- (110)-oriented C2PtU2 surface (I4/mmm), 7.4 Å slab: DFT (LDA) vacuum work function 3.2 eV
- Ca2NiCuSn4 (Amm2), (010) surface, 4.4 Å film: DFT (LDA) vacuum work function 3.7 eV
- ZrCl (P-3m1), sheet, 1 layer: mTASK vacuum work function 4.0 eV
- IrO4Ti, (110)-cut slab, thickness ≈ 9 Å, indexed as {100} in the underlying tetragonal cell, S substituted for the outermost O: DFT (r2SCAN) vacuum work function 6.3 eV
- (100)-oriented Ge2NiSr surface (Cmmm), 10.3 Å slab: SG4 vacuum work function 3.5 eV
- (10-11)-oriented Ba3In4Sr2 surface (P-3m1), 13.8 Å slab: DFT (r2SCAN) vacuum work function 2.3 eV
- (10-11)-oriented titanium surface (P6/mmm), 11.4 Å slab: r2SCAN+rVV10 vacuum work function 4.1 eV; vs experimental value: Ti (P63/mmc): work function = 4.3 eV (approximate value)
- MgCo3Al2, (110) film, about 8 Å thick, with In for the outermost Al: hybrid DFT (HSE06) (remark: doubtful) vacuum work function 3.9 eV
- Ti6N2O (P-31m), (10-10) surface, 4.5 Å film: DFT (r2SCAN) vacuum work function 3.3 eV
- (100)-oriented RhRu5 surface (C2/m), 9.4 Å slab: DFT (r2SCAN) vacuum work function 4.6 eV
- (001)-oriented Cu2V3 surface (I4/mmm), 6.9 Å slab: BLYP vacuum work function 3.9 eV
- (100)-oriented TiV5 surface (Cmmm), 4.3 Å slab: DFT (LDA) vacuum work function 4.5 eV
- (010)-oriented MgMnZn6 surface (Amm2), 8.3 Å slab: DFT (PBEsol) vacuum work function 3.9 eV
- (010)-oriented BBrCl4Sc4 surface (C2/m), 7.1 Å slab: DFT (r2SCAN) vacuum work function 2.7 eV
- (110)-oriented CdZr surface (P4/nmm), 4.3 Å slab: DFT (PBEsol) vacuum work function 3.8 eV
- Br6Cs2Tc, (110)-cut slab, ca. 11 Å thick, in the ordered crystal's own setting: DFT (r2SCAN) vacuum work function 5.5 eV